## a-HfO2 with a surface OH coverage of 6.7 per nm², reaction GaCl3 → GaCl2* + Cl* at a full inhibitor layer of aniline (bound by aniline + OH* → C6H6N* + H2O; 4.2 per nm²), 1.19 nm² cell
HSE06-D3(BJ)//r2SCAN+rVV10 results
remark: not checked against measurements; from a constrained structure, not a true saddle; one patch of a glass that a learned potential made; the constraint may raise the top
apparent barrier (transition state vs. separated reactants): -0.19 eV
activation energy from the adsorbed state: 0.95 eV
ΔETS = ETS(with inhibitor) − ETS(without inhibitor), best site on each surface: 1.63 eV